Calculated properties

K2AgSnCl8 (space group P-1) | r²SCAN+rVV10 | electric field gradient (EFG) V_zz at tin nuclei 6.66 ×10²¹ V/m² | EFG asymmetry parameter η at the Sn site 0.30
Rb2Cd2Te2Se (space group C2/m) | r²SCAN+rVV10 | electric field gradient (EFG) V_zz at rubidium nuclei 4.67 ×10²¹ V/m² | EFG asymmetry parameter η at the Rb site 0.04 | absolute value of eQV_zz/h at the rubidium nucleus 15.1 MHz | highest pure quadrupole resonance frequency of rubidium 7.54 MHz | electric field gradient (EFG) V_zz at cadmium nuclei 3.47 ×10²¹ V/m² | EFG asymmetry parameter η at the Cd site 0.91
TlSbO2 (space group C2/c) | r²SCAN+rVV10 | electric field gradient (EFG) V_zz at thallium nuclei 11.8 ×10²¹ V/m² | EFG asymmetry parameter η at the Tl site 0.46 | electric field gradient (EFG) V_zz at antimony nuclei -33.5 ×10²¹ V/m² | EFG asymmetry parameter η at the Sb site 0.40 | absolute value of eQV_zz/h at the antimony nucleus 439 MHz | highest pure quadrupole resonance frequency of antimony 128 MHz
La3Ni2Cu2Si4 (space group Immm) | r²SCAN | electric field gradient (EFG) V_zz at copper nuclei 6.78 ×10²¹ V/m² | EFG asymmetry parameter η at the Cu site 0.35 | absolute value of eQV_zz/h at the copper nucleus 36.1 MHz | highest pure quadrupole resonance frequency of copper 18.4 MHz
Zn2SiAs3 (space group Imm2) | r²SCAN | electric field gradient (EFG) V_zz at zinc nuclei 4.54 ×10²¹ V/m² | EFG asymmetry parameter η at the Zn site 0.17 | absolute value of eQV_zz/h at the zinc nucleus 13.4 MHz | highest pure quadrupole resonance frequency of zinc 3.99 MHz | electric field gradient (EFG) V_zz at silicon nuclei 0.46 ×10²¹ V/m² | EFG asymmetry parameter η at the Si site 0.49
In15SnO24 (space group R-3) | r²SCAN | electric field gradient (EFG) V_zz at tin nuclei 7.29 ×10²¹ V/m² | EFG asymmetry parameter η at the Sn site 0.00
LuPu2O6 (space group Immm) | r²SCAN+U | electric field gradient (EFG) V_zz at lutetium nuclei -2.89 ×10²¹ V/m² | EFG asymmetry parameter η at the Lu site 0.49 | absolute value of eQV_zz/h at the lutetium nucleus 244 MHz | highest pure quadrupole resonance frequency of lutetium 50.9 MHz
FeCoRh2 (space group P4/mmm) | r²SCAN | electric field gradient (EFG) V_zz at rhodium nuclei -0.95 ×10²¹ V/m² | EFG asymmetry parameter η at the Rh site 0.75
Li6H5F (space group C2/m) | r²SCAN | electric field gradient (EFG) V_zz at fluorine nuclei 0.042 ×10²¹ V/m² | EFG asymmetry parameter η at the F site 0.59
Y3TaB7 (space group Cmcm) | r²SCAN | electric field gradient (EFG) V_zz at tantalum nuclei 11.6 ×10²¹ V/m² | EFG asymmetry parameter η at the Ta site 0.14 | absolute value of eQV_zz/h at the tantalum nucleus 887 MHz | highest pure quadrupole resonance frequency of tantalum 190 MHz
Mg3AgAu6 (space group P21/m) | r²SCAN | electric field gradient (EFG) V_zz at silver nuclei 3.44 ×10²¹ V/m² | EFG asymmetry parameter η at the Ag site 0.19
TiCoRuZn (space group P4mm) | r²SCAN | electric field gradient (EFG) V_zz at titanium nuclei 1.66 ×10²¹ V/m² | EFG asymmetry parameter η at the Ti site 0.00 | absolute value of eQV_zz/h at the titanium nucleus 9.93 MHz | highest pure quadrupole resonance frequency of titanium 2.13 MHz | electric field gradient (EFG) V_zz at cobalt nuclei -1.81 ×10²¹ V/m² | EFG asymmetry parameter η at the Co site 0.00
InTiPSe5 (space group C2/m) | r²SCAN+rVV10 | electric field gradient (EFG) V_zz at indium nuclei -4.14 ×10²¹ V/m² | EFG asymmetry parameter η at the In site 0.82 | absolute value of eQV_zz/h at the indium nucleus 77.3 MHz | highest pure quadrupole resonance frequency of indium 12.1 MHz | electric field gradient (EFG) V_zz at titanium nuclei -1.86 ×10²¹ V/m² | EFG asymmetry parameter η at the Ti site 0.04
(NH3OH)3PO4 (space group R3c) | r²SCAN+rVV10 | electric field gradient (EFG) V_zz at nitrogen nuclei 9.25 ×10²¹ V/m² | EFG asymmetry parameter η at the N site 0.18 | absolute value of eQV_zz/h at the nitrogen nucleus 4.57 MHz | highest pure quadrupole resonance frequency of nitrogen 3.63 MHz | electric field gradient (EFG) V_zz at phosphorus nuclei -0.27 ×10²¹ V/m² | EFG asymmetry parameter η at the P site 0.00
ScMg5Pd6 (space group P2/m) | r²SCAN | electric field gradient (EFG) V_zz at scandium nuclei 0.47 ×10²¹ V/m² | EFG asymmetry parameter η at the Sc site 0.79 | absolute value of eQV_zz/h at the scandium nucleus 2.49 MHz | highest pure quadrupole resonance frequency of scandium 0.497 MHz
Sr4MgPd (space group C2/c) | r²SCAN | electric field gradient (EFG) V_zz at magnesium nuclei -0.54 ×10²¹ V/m² | EFG asymmetry parameter η at the Mg site 0.03 | absolute value of eQV_zz/h at the magnesium nucleus 2.58 MHz | highest pure quadrupole resonance frequency of magnesium 0.775 MHz | electric field gradient (EFG) V_zz at palladium nuclei 6.34 ×10²¹ V/m² | EFG asymmetry parameter η at the Pd site 0.74
Cu3AsS4 (space group I-42m) | r²SCAN | electric field gradient (EFG) V_zz at arsenic nuclei 0.56 ×10²¹ V/m² | EFG asymmetry parameter η at the As site 0.00 | absolute value of eQV_zz/h at the arsenic nucleus 4.18 MHz | highest pure quadrupole resonance frequency of arsenic 2.09 MHz | electric field gradient (EFG) V_zz at sulfur nuclei 18.7 ×10²¹ V/m² | EFG asymmetry parameter η at the S site 0.07
C14H10Br2CuN4 (space group P21/c) | r²SCAN+rVV10 | electric field gradient (EFG) V_zz at copper nuclei -7.54 ×10²¹ V/m² | EFG asymmetry parameter η at the Cu site 0.13 | absolute value of eQV_zz/h at the copper nucleus 40.1 MHz | highest pure quadrupole resonance frequency of copper 20.1 MHz | electric field gradient (EFG) V_zz at bromine nuclei 26.1 ×10²¹ V/m² | EFG asymmetry parameter η at the Br site 0.34
CrTiVTe4 (space group Cm) | r²SCAN | electric field gradient (EFG) V_zz at chromium nuclei -0.19 ×10²¹ V/m² | EFG asymmetry parameter η at the Cr site 0.16 | absolute value of eQV_zz/h at the chromium nucleus 0.679 MHz | highest pure quadrupole resonance frequency of chromium 0.341 MHz | electric field gradient (EFG) V_zz at titanium nuclei 2.80 ×10²¹ V/m² | EFG asymmetry parameter η at the Ti site 0.60
BaPdCuAl (space group R3m) | r²SCAN | electric field gradient (EFG) V_zz at barium nuclei -17.5 ×10²¹ V/m² | EFG asymmetry parameter η at the Ba site 0.00 | absolute value of eQV_zz/h at the barium nucleus 99.6 MHz | highest pure quadrupole resonance frequency of barium 49.8 MHz | electric field gradient (EFG) V_zz at palladium nuclei 9.85 ×10²¹ V/m² | EFG asymmetry parameter η at the Pd site 0.00
Cs2Co(SO4)2·6H2O Tutton's salt | r²SCAN+U | electric field gradient (EFG) V_zz at cesium nuclei 2.97 ×10²¹ V/m² | EFG asymmetry parameter η at the Cs site 0.91 | absolute value of eQV_zz/h at the cesium nucleus 0.246 MHz | highest pure quadrupole resonance frequency of cesium 0.048 MHz | electric field gradient (EFG) V_zz at cobalt nuclei 10.6 ×10²¹ V/m² | EFG asymmetry parameter η at the Co site 0.24
C14H19NO3S (space group P-1) | r²SCAN+rVV10 | electric field gradient (EFG) V_zz at nitrogen nuclei -11.2 ×10²¹ V/m² | EFG asymmetry parameter η at the N site 0.11 | absolute value of eQV_zz/h at the nitrogen nucleus 5.55 MHz | highest pure quadrupole resonance frequency of nitrogen 4.32 MHz | electric field gradient (EFG) V_zz at sulfur nuclei 3.38 ×10²¹ V/m² | EFG asymmetry parameter η at the S site 0.26
Hf9InAl2 (space group P4/mmm) | r²SCAN | electric field gradient (EFG) V_zz at indium nuclei 1.66 ×10²¹ V/m² | EFG asymmetry parameter η at the In site 0.00 | absolute value of eQV_zz/h at the indium nucleus 31.0 MHz | highest pure quadrupole resonance frequency of indium 5.17 MHz | electric field gradient (EFG) V_zz at aluminum nuclei -0.15 ×10²¹ V/m² | EFG asymmetry parameter η at the Al site 0.00
LuCuSn (space group P63/mmc) | r²SCAN | electric field gradient (EFG) V_zz at lutetium nuclei -4.94 ×10²¹ V/m² | EFG asymmetry parameter η at the Lu site 0.00 | absolute value of eQV_zz/h at the lutetium nucleus 417 MHz | highest pure quadrupole resonance frequency of lutetium 89.4 MHz | electric field gradient (EFG) V_zz at copper nuclei 2.93 ×10²¹ V/m² | EFG asymmetry parameter η at the Cu site 0.00